Computed values

crystal & space group & system & method & remark & CBM effective mass [m₀] \\
\hline
lithium niobium tantalum oxide Li2NbTaO6 & R3, no. 146 & on the lattice of Li2NbBiO6 & GGA-PBE & doubtful & 2.99 \\